Computed values

TiHg (P4/nmm, no. 129), (001)-oriented surface / r2SCAN+rVV10 / surface energy γ 1.1 J/m2
PdSiI<sub>4</sub> (I-4, no. 82) / r2SCAN+rVV10 / total magnetic moment per atom 0.0 μB per atom
Gd<sub>3</sub>O<sub>4</sub>Br (P4/mmm, no. 123) / r²SCAN (remark: the magnetic order is undecided) / total magnetic moment per atom 0.9 μB per atom
ZrO2: monoclinic ZrO2 with 1 C added and 3 O removed, in charge state −1, structure 9a123b / r²SCAN / E<sub>rel</sub> (start = 0) -0.88 eV
ThTcRuP2 (P4/nmm) / r²SCAN / mean atomic volume 17 Å³ per atom
CsNaPd4P4 (Pmc21), (100) surface, another cut / r²SCAN / surface energy γ 0.5 J/m2
CaAuSn (F-43m, no. 216), (100)-oriented surface / r²SCAN / work function 3.8 eV
Ba<sub>2</sub>InSbO<sub>6</sub> (Fm-3m, no. 225) / r2SCAN+rVV10 / total magnetic moment per atom 0.0 μB per atom
PbInI<sub>3</sub> (Cmcm, no. 63), Te on the I site (Te<sub>I</sub>) / r2SCAN, against HSE06's band edges / donor level below the CBM 1.62 eV / E<sub>A</sub> − E<sub>V</sub> 0.91 eV / energy separation between the deepest defect level and the nearest band edge 0.91 eV
CuAlSeS (Pmc2<sub>1</sub>, no. 26), (010)-oriented surface / HSE06, with the vacuum from r2SCAN+rVV10 / ionisation energy calculated with HSE06 5.72 eV / hybrid-functional (HSE06) electron affinity at the most stable facet 3.05 eV
SiO2: α-quartz with 1 Ge and 3 O added, and 1 Si removed, structure f4802e / PBEsol / E<sub>rel</sub> (start = 0) -0.25 eV
Ba<sub>2</sub>SrH<sub>6</sub> (P-62m, no. 189), element: H, temperature: 600, vacancies: 2 / PET-MAD, by classical dynamics / log₁₀ of the hydrogen self-diffusion coefficient (or its upper limit) from molecular dynamics with a universal machine-learning potential at 600 K with 2% of H sites vacant -6.14 cm²/s / log₁₀ H-ion conductivity (or upper bound) at 600 K with 2% H vacancies from MD with a universal interatomic potential -1.01 S/cm / activation energy for H diffusion with 2% H vacancies from MD with a universal potential 0.35 eV
Ca<sub>2</sub>GdNbO<sub>6</sub> (P2<sub>1</sub>, no. 4) / r²SCAN / formation energy -3.4 eV atom⁻¹
NaAs4O6I (P6/mmm) / r2SCAN+rVV10 / formation energy -1.3 eV atom⁻¹
RbZnP3O9 (R32) / r²SCAN / total magnetic moment per atom 0.0 μB per atom
TlLaSe<sub>2</sub> (R-3m, no. 166), interstitial H atom (H<sub>i</sub>) / r2SCAN+rVV10, against HSE06's band edges / donor level below the CBM 1.62 eV / interstitial hydrogen acceptor energy E<sub>A</sub> − E<sub>V</sub> 0.46 eV / energy separation between the deepest defect level and the nearest band edge 0.46 eV